Computed values

[rev-vdW-DF2 on r2SCAN+rVV10 geometries] Ta₂O₅ (amorphous), one H2 molecule, diffusion bottleneck of a single cell, in an Ta5O5 ring, centered 1.69 Å from the closest atom of the guest-free glass, closest contact d(H–O) = 1.92 Å (remark: not checked against measurements; a learned potential made the glass): barrier to permeation (highest point of the easiest path through the glass, relative to the free gas) = 1.50 eV, barrier to diffusion (highest point of the easiest path through the glass, relative to the lowest site) = 1.42 eV
[r2SCAN-D4//ωB97X-D3(BJ)] gaseous Al(iPr)Cl, name: chloro(isopropyl)aluminium: adiabatic ionization energy = 6.88 eV
[optB88-vdW//r2SCAN+rVV10] Cu (111), bare, reaction RuO4 → RuO3* + O* at a full inhibitor layer of acetic acid (bound by AcOH → C2H3O2* + ½ H2; 6.7 per nm²), less one molecule per cell,, surface cell area 1.48 nm² (remark: not checked against measurements; the inhibitors move aside, over an unknown barrier): transition-state energy (relative to the separated reactants) = -0.53 eV, activation barrier (from the adsorbed state) = 1.22 eV, shift of the transition-state energy by the inhibitor (inhibited less uninhibited surface, each at its best site) = 1.36 eV, reaction energy (from the separated reactants to the adsorbed products) = -0.58 eV
[RPBE//rev-vdW-DF2] SiH(ads) → H(ads) + Si(ads) on CoSi(100) (Co/Si termination): activation barrier from the adsorbed reactant = 0.02 eV